SrTiO3/SrHfO3 superlattice (perovskite structure, (111) orientation), 3 and 1 cation planes in turn, stress-free; HSE06 on r2SCAN+rVV10 geometries (remark: not checked against measurements); energy relative to 0.75 perovskite SrTiO3 + 0.25 perovskite SrHfO3: 57.8 meV per formula unit